First-principles data

bare a-InGaZnO4, C atom (in C2H5; bonded to 2 H and C, and to Ga of the surface) of reacted AlEt3 (split into C4H10Al (on O) and C2H5 (on Ga)), at a coverage of 0.86/nm²
functional: PBEsol ΔSCF on r2SCAN+rVV10 geometries
remark: its lab check passed, but had no case like this; one small patch, and a learned potential made the glass; other products may be lower
C 1s core-level binding energy (CLBE, from the surface's pre-adsorption vacuum level, aligned to one measured peak): 289.81 eV

surface reaction CH2C(C)C(C)CH_ads → CH2CC_ads + CHCC_ads over Ru(10-11)
functional: harmonic transition-state theory on RPBE//rev-vdW-DF2
base-10 logarithm of the forward reaction rate constant in s⁻¹ at 200 °C: 5.0
base-10 logarithm of the forward reaction rate constant in s⁻¹ at 300 °C: 6.5
base-10 logarithm of the forward reaction rate constant in s⁻¹ at 400 °C: 7.6
log10 kb (s⁻¹ per site, unit coverages) at 300 °C: 2.9

amorphous Ga-Zn oxide (Ga:Zn = 1:1), Zn atom (neighbours O at 1.95, 1.96, 1.97 and 2.08 Å; nearest metal Ga at 3.09 Å; 4.89 Å from the defect) at an O vacancy (charge +1; the missing O was bonded to 1 Ga and 3 Zn; nearest metals Ga at 1.8 Å, Zn at 2.1 Å, Zn at 2.7 Å, Ga at 2.8 Å and Zn at 3.1 Å)
functional: DFT-r2SCAN
remark: not checked against measurements; a learned potential made the glass; the isotropic part lacks core polarization; this form is never the stable one in HSE06
isotropic ⁶⁷Zn hyperfine coupling constant: 11.9 MHz
smallest-magnitude ⁶⁷Zn A-tensor principal component: 11.0 MHz
intermediate-magnitude ⁶⁷Zn A-tensor principal component: 11.2 MHz
largest-magnitude principal value of the ⁶⁷Zn hyperfine tensor: 13.5 MHz

gaseous BH(NMe2), name: (dimethylamido)hydridoboron
functional: ωB97M-V//ωB97X-D3(BJ)
remark: the ion is at best metastable
B 2p AO contribution to the excess-electron MO (optimized anion): 63 %
B 2s AO contribution to the excess-electron MO (optimized anion): 23 %
excess-electron orbital weight outside the occupied free-atom shells (relaxed anion): 7 %
rms radius of the anion orbital holding the extra electron after geometry relaxation: 1.9 Å

near-interface Ga vacancy with added H in an amorphous Al2O3/amorphous InGa3Zn2O8 stack, distance from interface 1 into the amorphous InGa3Zn2O8: 2.2 Å
functional: DFT-HSE06
remark: one site in one model; includes a wider rearrangement of the stack; not checked against measurements
energy released on binding a free H atom, with the defect in charge state +1 both before and after: 4.80 eV
energy released on binding a free H atom, with the defect in charge state 0 both before and after: 4.45 eV
binding energy with respect to atomic H (positive = exothermic binding) at EF = EV + Eg/2 of amorphous InGa3Zn2O8: 4.45 eV

zinc-blende gallium phosphide, substitutional Cl on the P site, defects of charge +2 at 1 × 10²⁰ cm⁻³, no scattering by free electrons or holes
functional: PBEsol (partly with r2SCAN force constants) + T-matrix and Boltzmann transport
remark: the same calculation in r2SCAN missed its lab check on dopants that give free carriers; the defect's scattering is probably a little low
defect contribution to the mean phonon scattering rate at 0.5 THz: 0.031 ns⁻¹
defect contribution to the mean phonon scattering rate at 1 THz: 0.63 ns⁻¹
defect contribution to the mean phonon scattering rate at 1.5 THz: 5.6 ns⁻¹
defect contribution to the mean phonon scattering rate at 2 THz: 54 ns⁻¹
defect contribution to the mean phonon scattering rate at 3 THz: 52 ns⁻¹

InP (F-43m) with 6.25% of the In atoms replaced by Ge (1.2×10²¹ cm⁻³), ordered neutral dopants, r2SCAN+rVV10 lattice parameters of the pristine host, spin-orbit coupling neglected
functional: HSE06 on r2SCAN geometries
remark: not checked against measurements; its carriers are neither clearly free nor bound
EV(doped) − EV(undoped) with the host cores aligned: -0.058 eV
spectral weight retained by the valence band edge: 98 %
Ge share of the VB edge: 0.7 %
VBM exchange splitting ΔEex (minority − majority): 0.020 eV

gas-phase reaction [GaCl]2 → 2 GaCl
functional: a collision-limit estimate on PBE0-D3(BJ)
remark: not checked against measurements
log10 of the upper-bound first-order rate constant (s⁻¹) in the high-pressure limit at 200 °C: 9.0
log10 of the upper-bound first-order rate constant (s⁻¹) in the high-pressure limit at 300 °C: 10.3
log10 of the upper-bound first-order rate constant (s⁻¹) in the high-pressure limit at 400 °C: 11.2

α-cristobalite SiO2(101) surface with 4.9 Cl atoms per nm², O atom (bonded to Si and Cl of the surface) of reacted atomic O (turned into ClO (with Cl from the slab, on Si)), at a coverage of 0.61/nm²
functional: r2SCAN ΔSCF on r2SCAN+rVV10 geometries
remark: its lab check passed, but had no case like this; other products may be lower
O 1s CLS in the initial-state approximation, relative to the substrate peak: 1.07 eV

solid Zn2(C11H17)2 (C11H17 has SMILES CCc1c(C)c(C)[c-](C)c1C), crystal of discrete molecules packed in P-1, 2 f.u. in the primitive cell
functional: rev-vdW-DF2
mean distance between bonded zinc and carbon atoms: 2.285 Å
mean Zn-Zn bond length: 2.279 Å
shortest intermolecular d(C···H): 2.58 Å
shortest H···H contact between neighboring molecules: 2.14 Å
shortest C···C contact between neighboring molecules: 3.47 Å
shortest intermolecular d(Zn···C): 3.67 Å

tetragonal TiPt8 [I4/mmm], J ∥ [10-1] on (111), single crystal, Fuchs-Sondheimer-type diffuse surfaces with p = 0
functional: r2SCAN + a Boltzmann size-effect model
remark: not checked against measurements; its bulk resistivity comes from a calculation that missed its lab check
electrical resistivity at T = 295 K for a square cross-section interconnect line with 5 nm width: 29.1 uOhm cm
electrical resistivity at T = 295 K for a square cross-section interconnect line with 10 nm width: 20.8 uOhm cm
electrical resistivity at T = 295 K for a square cross-section interconnect line with 20 nm width: 16.5 uOhm cm

AlN(10-10) (initially clean) + 4.3 HCl(ads) per nm², A = 0.93 nm² per surface cell
functional: r2SCAN+rVV10
remark: from a provisional projection
bond-averaged Cl-Al ICOHP for added Cl atoms with Al coordination number 1: -7.17 eV
avg. Cl-Al bond order from ICOBI, added Cl on 1 Al: 0.82

substrate-free Hf0.5Zr0.5O2 film 6 cation layers thick, cut parallel to the (001) plane of the tetragonal P42/nmc crystal, indices based on a 3.6 × 3.6 × 5.2 Å unit cell, layered Hf/Zr ordering, 1 adsorbed H2O per face, 26 Å² surface cell
functional: HSE06 on r2SCAN+rVV10 geometries
remark: the same calculation in r2SCAN+rVV10 missed its lab check; the film left that phase as it relaxed, and what it became depends on the search
E_ads per H2O on the clean slab (negative if exothermic): -1.802 eV

two-atom system of uncharged He and Ta in free space, ΔE = E_pair − ΣE_atom, lowest electronic state identified
functional: scalar-relativistic CCSD(T)
remark: not checked against measurements; lacks spin-orbit coupling, which matters here
pair interaction energy at an interatomic distance of 2 Å: 0.488 eV
pair interaction energy at an interatomic distance of 2.2 Å: 0.362 eV
pair interaction energy at an interatomic distance of 2.4 Å: 0.266 eV
pair interaction energy at an interatomic distance of 2.6 Å: 0.186 eV
pair interaction energy at an interatomic distance of 2.8 Å: 0.122 eV
pair interaction energy at an interatomic distance of 3 Å: 0.075 eV

Cu(111) + 1.5 N/nm² (adsorbed on the bare surface), A = 0.66 nm² per surface cell
functional: r2SCAN+rVV10
broken back-bond count per simulation cell: 0.0

wurtzite gallium nitride [P6_3mc], pair made of a Ga-site vacancy and substitutional Si on the Ga site, charge +1, spin 3/2, about C1 symmetry, nucleus: Ga with 4 N at 1.93 to 1.94 Å, 1.93 Å from the atom with the most spin
functional: r2SCAN on HSE06 geometries
remark: a state with opposed spins is lower; the ground state is unsure; the isotropic part lacks core polarization; in a test radical the isotropic part was over 25% off the all-electron value
isotropic hf interaction constant a of ⁶⁹Ga: -36.8 MHz
b(⁶⁹Ga) (axial hf term, A∥ = a + 2b): -0.37 MHz

cubic tantalum [Im-3m], O interstitial, in the lowest-energy configuration along its migration path
functional: DFT-PBEsol
remark: this method missed its lab check
relaxation volume: 6.6 Å3

an isolated pair of neutral Pd and Ta atoms, lowest electronic state found, classical scattering by the repulsive part of the potential, by centre-of-mass energy
functional: scalar-relativistic LDA
remark: not checked against measurements
MTCS at 100 eV: 4.80 Å²
MTCS at 300 eV: 3.25 Å²
MTCS at 1000 eV: 1.95 Å²
MTCS at 3000 eV: 1.10 Å²

noncentrosymmetric orthorhombic Pca2₁ polymorph of ZrO2, (011)-oriented film, ε = -3% (biaxial), monodomain, x1 along the long cell axis, x3 along P referenced to fluorite
functional: DFT-PBEsol
remark: not checked against measurements
e33 piezoelectric coefficient: -2.06 C/m2
e31 piezoelectric coefficient: -0.70 C/m2
e32 piezoelectric coefficient: -1.61 C/m2
e15 piezoelectric coefficient: 0.01 C/m2
e24 piezoelectric coefficient: 1.05 C/m2

gas-phase reaction C2H4 → CH2CH + H
functional: r2SCAN-D4//PBE0-D3(BJ)
reaction enthalpy at 298 K: 439.4 kJ mol⁻¹

reaction cyclo[CH2CH2CHCHCH]* → CpH* + H* on Si-terminated TiSi(210) (axes b < c < a)
functional: rev-vdW-DF2
remark: not checked against measurements
reaction energy for separately adsorbed reactants and products: 0.14 eV

anatase-phase TiO2 in which 1 Sc and 1 P replace Ti atoms in a cell of 8 formula units, most favorable arrangement found, no external stress
functional: r2SCAN+rVV10
remark: this method missed its lab check; these methods wrongly put other TiO2 phases below rutile
energy with the rutile phase taken as zero: -34.8 meV per formula unit

amorphous Ga2O3, Ga atom (bonded to 4 O at 1.85 to 1.93 Å), non-defective cell, melt-quench realization 3
functional: HSE06 on r2SCAN geometries
remark: such values missed their lab check; a learned potential made the glass
⁷¹Ga QCC (C_Q): 25.4 MHz

5-ML WSe2 with AbA/BaB/AcA/BaB/AbA interlayer registry, sites labeled bottom to top, uppercase for anions and lowercase for cations
functional: r2SCAN+rVV10
remark: not checked against measurements
energy of the conduction band bottom at 0.53 of the Γ-to-K line with the top-side vacuum level set to zero: -3.812 eV
share of the CBM partial charge density in layer 1 from the bottom: 12 %
share of the CBM partial charge density in layer 2 from the bottom: 26 %
share of the CBM partial charge density in layer 3 from the bottom: 23 %
share of the CBM partial charge density in layer 4 from the bottom: 26 %
share of the CBM partial charge density in layer 5 from the bottom: 12 %